Q: What does SevenNet-0 (machine-learned potential) give for GaGeO3 [P-31m] (-3.6% uniaxial strain along [11-20], other dimensions held)?
A: The E(ε) − E(0) is 11.79 meV/atom and the longitudinal stress in uniaxial tension (+) or compression (−) is -8.185 GPa.

Task: estimate the r2SCAN+rVV10 result for SrPb5Te6 [C2/m] (+1.5% biaxial strain in the (010) plane).
Answer: E(ε) − E(0) 3.892 meV/atom and ⟨σ∥⟩ (tension positive) 1.165 GPa

Q: What does CHGNet 0.3.0+D3(BJ) (machine-learned potential) give for zinc blende CdTe [F-43m] ((111)-plane biaxial strain: +2%)?
A: The E(ε) − E(0) is 0.044 meV/atom and the ⟨σ∥⟩ (tension positive) is -0.031 GPa.

Q: What does PET-OMat-S (machine-learned potential) give for monoclinic ordered Na0.5Li0.5AuPbTe2 [P2] (-3% [100] uniaxial strain)?
A: The E(ε) − E(0) is 2.168 meV/atom and the longitudinal stress in uniaxial tension (+) or compression (−) is -0.680 GPa.